Simulation summary

## α-cristobalite SiO$_2$(101) surface with 4.9 single silanol groups per nm², band of the bend of OH bonded to Si (the higher in wavenumber of 2 such; one mode per cell) at the reacting site after the step O-HfBr3* + NH3 → O-HfBr2(NH2)* + HBr (earlier: HfBr4 binds at O-H and loses Br as HBr), cell area 1.6 nm²
PBEsol results
remark: not checked against measurements; another conformer than in r2SCAN+rVV10; the product may have lower forms; rough, from few k-points
in-plane IR intensity per cell (x + y): 32 km/mol